DFT results

* triclinic Sc3AlTa4O16 (space group P-1, No. 2): r2SCANh total magnetic moment per atom 0.00 μB/atom
* triclinic Na5Ge2Se5 (space group P-1, No. 2): r2SCAN+rVV10 total magnetic moment per atom 0.00 μB/atom